First-principles data

| compound | space group | case | functional | remark | energy of formation [eV] |
|---|---|---|---|---|---|
| Rh3IrGe4 | Pm, no. 6 | neutral Ge-site vacancy (site 3 of 4), 32 atoms per supercell, pure elements as reference | PET-OMAD-S (machine-learned potential) | - | 3.1 |
| zirconium diselenide | P6_3/mmc, no. 194 | neutral Zr-site vacancy (site 2 of 2), selenium-rich, 36 atoms/cell | rVV10 | - | 0.9 |
| FeCoGa | I4mm, no. 107 | neutral Ga-on-Co antisite, 27 atoms per supercell, pure elements as reference | GGA-PBEsol | - | 1.0 |
| Nb3WV2C6 | Pm, no. 6 | neutral Nb-site vacancy (site 1 of 3), 24 atoms per supercell, pure elements as reference | HSE06 | doubtful: it includes the strain energy of another functional's geometry | 4.8 |
| Ti4NiAgAl6 | Imm2 | neutral Ni-on-Al antisite (site 4 of 6), 24-atom cell, from the pure elements | r2SCAN+rVV10 | doubtful: it includes the strain energy of another functional's geometry | 0.4 |
| ordered Mg7In0.5Ga0.5 | P4/mmm, no. 123 | neutral Mg-site vacancy (site 3 of 5), 64 atoms per supercell, pure elements as reference | GGA-PBEsol | doubtful | 0.6 |
| Ti2TaRu4Al | R3m, no. 160 | neutral Ta-site vacancy, 32 atoms per supercell, pure elements as reference | GGA-PBEsol | - | 4.6 |
| ordered Cd0.5Zn0.5Se | I-42d, no. 122 | neutral Cd-on-Zn antisite, 32 atoms per supercell, pure elements as reference | LDA | - | 0.4 |
| Rb2CaMgBi2 | P-4m2, no. 115 | neutral Ca-on-Rb antisite, 24 atoms per supercell, pure elements as reference | SCAN+rVV10 | doubtful: it includes the strain energy of another functional's geometry | 0.7 |
| FeCo4Al3 | P4/mmm | neutral Fe-on-Al antisite (site 1 of 2), 32-atom cell, from the pure elements | r²SCAN | - | 1.1 |
| CsBeBr3 | R3m, no. 160 | neutral Cs-site vacancy, 35 atoms per supercell, pure elements as reference | GGA-PBEsol | - | 5.0 |
| Pt2SSe3 | - | neutral Pt-on-Se antisite (site 1 of 2) in a sheet, 24-atom cell, from the pure elements | PET-OMat-S (machine-learned potential) | - | 2.1 |
| ScCu6O8 | Fm-3m, no. 225 | neutral Sc-site vacancy, 60 atoms per supercell, pure elements as reference | PET-OMAD-S (machine-learned potential) | - | 10.9 |
| TaMo3 | P4/mmm, no. 123 | neutral Mo-site vacancy (site 1 of 4), tantalum-rich, 32 atoms/cell | r2SCAN+SOC | doubtful: it includes the strain energy of another functional's geometry | 3.5 |
| Sc3CAs | Cmcm, no. 63 | neutral As-site vacancy, 30 atoms per supercell, pure elements as reference | r²SCAN | - | 4.1 |
| Mg4Ta3TiN8 | R-3m, no. 166 | neutral Mg-site vacancy (site 2 of 2), 32 atoms per supercell, pure elements as reference | MS1 | doubtful: it includes the strain energy of another functional's geometry | 2.0 |